LiCuHgSiS4 (I-4), Ni on Cu's site
functional: r2SCAN, against HSE06's band edges
defect's donor level, below the conduction-band bottom: 0.91 eV
defect's deepest level, from the nearer band edge: 0.91 eV
peak energy of the acceptor's emission: 0.94 eV
defect's classical barrier to capture: 0.93 eV

K₂Te₂Zn (Ibam, orthorhombic), Cu-for-Zn substitution
functional: r2SCAN, against HSE06's band edges
defect's donor level, below the conduction-band bottom: 2.66 eV
dopant acceptor level above the valence-band top: 1.02 eV
defect's deepest level, from the nearer band edge: 1.02 eV

I₇In₄Rb₃ (R3, rhombohedral), H interstitial defect
functional: r2SCAN, against HSE06's band edges
defect's donor level, below the conduction-band bottom: 1.82 eV
defect's acceptor level, above the valence-band top: 1.22 eV
defect's deepest level, from the nearer band edge: 1.22 eV

calcite-type AlBO₃, K interstitial defect
functional: r2SCAN, against HSE06's band edges
defect's donor level, below the conduction-band bottom: 1.91 eV
defect's deepest level, from the nearer band edge: 1.91 eV

AlO₃Sm perovskite, K interstitial defect
functional: r2SCAN, against HSE06's band edges
remark: 4f levels left out
defect's donor level, below the conduction-band bottom: 1.43 eV
defect's deepest level, from the nearer band edge: 1.43 eV

O₇RaSi₃ (P2₁, monoclinic), H interstitial defect
functional: r2SCAN, against HSE06's band edges
defect's donor level, below the conduction-band bottom: 1.84 eV
defect's acceptor level, above the valence-band top: 4.58 eV
defect's deepest level, from the nearer band edge: 1.84 eV
formation energy of interstitial H⁺ at the valence-band top, from H2 gas: -2.60 eV

AlO₆SbTi (P4₂nm, tetragonal), F interstitial defect
functional: r2SCAN, against HSE06's band edges
defect's donor level, below the conduction-band bottom: 1.55 eV
defect's acceptor level, above the valence-band top: 1.80 eV
defect's deepest level, from the nearer band edge: 1.55 eV

BeCN₂Si₂ (Cmc2₁, orthorhombic), vanadium-for-Be substitution
functional: r2SCAN, against HSE06's band edges
defect's donor level, below the conduction-band bottom: 1.61 eV
defect's acceptor level, above the valence-band top: 3.66 eV
depth of V's deepest level: 1.61 eV

Al₄B₂BeO₁₀ (P2₁/c, monoclinic), H interstitial defect
functional: r2SCAN, against HSE06's band edges
defect's donor level, below the conduction-band bottom: 3.25 eV
defect's acceptor level, above the valence-band top: 5.18 eV
defect's deepest level, from the nearer band edge: 3.25 eV

Ho3PON4 (I4/mcm), interstitial H
functional: r2SCAN, against HSE06's band edges
remark: 4f levels left out
defect's donor level, below the conduction-band bottom: 0.11 eV
defect's deepest level, from the nearer band edge: 0.11 eV
defect's acceptor level, above the valence-band top: 2.62 eV

Ca₂Li₂MgSn₂Te₆ (R3m, rhombohedral), H interstitial defect
functional: r2SCAN, against HSE06's band edges
defect's donor level, below the conduction-band bottom: 0.86 eV
defect's deepest level, from the nearer band edge: 0.29 eV
defect's acceptor level, above the valence-band top: 0.29 eV
formation energy of interstitial H⁺ at the valence-band top: 1.53 eV

AlB₆O₁₈ScSr₆ (R3̄, rhombohedral), Cu interstitial defect
functional: r2SCAN, against HSE06's band edges
defect's donor level, below the conduction-band bottom: 2.02 eV
defect's deepest level, from the nearer band edge: 2.02 eV
defect's acceptor level, above the valence-band top: 4.87 eV